First-principles data

antipolar o-HfO2 (100) film (Pbca, freestanding, 6 cation layers thick), planes indexed in a 10.0 × 5.2 × 5.0 Å lattice, strained by +1.5% along both in-plane axes, bare surfaces by r2SCAN+rVV10 (remark: not checked against measurements; it may have no barrier to the lower form; only metastable) => relative energy (vs. this slab's lowest-energy structure found) 39 meV per cation